Calculated properties

When intermetallic NbVPd4 [Pmmm, orthorhombic] is calculated with r²SCAN, the net magnetization is 0.00 Bohr magnetons per atom.
When the lead gallium uranium iodide PbGa2UI8 [P2/m, monoclinic] is calculated with r2SCAN+U, the net magnetization is 0.00 Bohr magnetons per atom.
We ran r²SCAN on CeScNi2Ge2 [P-3m1] and found that its net magnetization is 0.00 Bohr magnetons per atom.
When Cu3O16P4Pb3 [C2/c, monoclinic] is calculated with r2SCAN+U, the net magnetization is 0.04 Bohr magnetons per atom.
We ran r2SCAN+rVV10 on K2PuS3 [C2/m] and found that its net magnetization is 0.67 Bohr magnetons per atom.
When intermetallic Gd2Rh2Cd [Immm, orthorhombic] is calculated with r²SCAN, the net magnetization is 2.93 Bohr magnetons per atom.
When intermetallic La5Sn3 [P6_3/mcm, hexagonal] is calculated with r²SCAN, the net magnetization is 0.36 Bohr magnetons per atom.
When GaCrSe3 [Cmc21] is calculated with r2SCAN+rVV10, the net magnetization is 0.00 Bohr magnetons per atom.
We ran r²SCAN on Ge2PtSc6Se3 [C2/m, monoclinic] and found that its net magnetization is 0.04 Bohr magnetons per atom.
We ran r²SCAN on intermetallic TiVIr2 [Cmcm, orthorhombic] and found that its net magnetization is 0.00 Bohr magnetons per atom.
When the rubidium cerium zinc bromide RbCeZn2Br8 [R-3, rhombohedral] is calculated with r2SCAN+U, the net magnetization is 0.08 Bohr magnetons per atom.
We ran r2SCAN+rVV10 on intermetallic NiPtBi [P-3m1, trigonal] and found that its net magnetization is 0.12 Bohr magnetons per atom.